Simulation summary

r2SCAN+rVV10 predicts that the reaction OH(surface) + 1/2 F2(g) → F(surface) + 1/2 O2(g) + 1/2 H2(g) on α-cristobalite SiO2(101) with 4.9 single silanols per nm², after replacing 0.6 OH per nm² by F (1.63 nm² cell) (remark: not checked against measurements) has a mean reaction energy (from zero up to this coverage) of -0.68 eV.
RPBE//r2SCAN+rVV10 predicts that the reaction O(g) → O(surface) on O-covered Cu(110) at a coverage of 8.4 O atoms/nm², starting from the clean surface (surface area of 0.72 nm² per cell) (remark: r2SCAN+rVV10 missed its lab check; a rebuilt layer, which a real surface needn't reach) has a mean reaction energy (from zero up to this coverage) of -4.28 eV.
r2SCAN+rVV10 predicts that the reaction 1/2 Cl2(g) → Cl(surface) on Cl-covered Ir(111) at a coverage of 11.8 Cl atoms/nm², starting from the clean surface (surface area of 0.76 nm² per cell) (remark: this method missed its lab check; a rebuilt layer, which a real surface needn't reach) has a mean reaction energy (from zero up to this coverage) of -1.50 eV and a mean reaction energy (from 7.9 per nm² up to this coverage) of -0.75 eV.
rev-vdW-DF2//r2SCAN+rVV10 gives the reaction HBr(g) → HBr(surface, split or whole) on (1̄11) surface of monoclinic HfO₂, bare at first, then loaded with 6.9 HBr per nm² (surface area of 1.31 nm² per cell) (remark: not checked against measurements; a rebuilt layer, which a real surface needn't reach) a mean reaction energy (from zero up to this coverage) of -1.24 eV and a mean reaction energy (from 5.3 per nm² up to this coverage) of -0.55 eV.
r2SCAN+rVV10 predicts that the reaction 1/2 Cl2(g) → Cl(surface) on Cl-covered Al(110) at a coverage of 17.8 Cl atoms/nm², starting from the clean surface (surface area of 0.90 nm² per cell) (remark: this method missed its lab check; a rebuilt layer, which a real surface needn't reach) has a mean reaction energy (from zero up to this coverage) of -2.36 eV and a mean reaction energy (from 13.3 per nm² up to this coverage) of -2.21 eV.
HSE06//r2SCAN+rVV10 gives the reaction HCl(g) → HCl(surface, split or whole) on HCl/α-Al₂O₃(0001) adsorption system (10.2 molecules nm⁻², initially clean surface) (surface area of 1.37 nm² per cell) (remark: not checked against measurements; a rebuilt layer, which a real surface needn't reach) a mean reaction energy (from zero up to this coverage) of -1.04 eV and a mean reaction energy (from 7.3 per nm² up to this coverage) of -0.25 eV.
RPBE//r2SCAN+rVV10 predicts that the reaction Br(g) → Br(surface) on clean p(2×2)-reconstructed Si(100) surface with asymmetric (buckled) dimers after uptake of 3.4 Br atoms/nm² (surface area of 1.18 nm² per cell) (remark: r2SCAN+rVV10 missed its lab check on metals) has a mean reaction energy (from zero up to this coverage) of -3.10 eV.
r2SCAN+rVV10 gives the reaction S(surface) + 1/2 Cl2(g) → Cl(surface) + 1/2 S2(g) on 2D MoS₂ (one monolayer thick) after swapping 8.6 S atoms per square nanometre for Cl (surface area of 1.40 nm² per cell) (remark: not checked against measurements; a rebuilt layer, which a real surface needn't reach) a mean reaction energy (from zero up to this coverage) of 1.04 eV.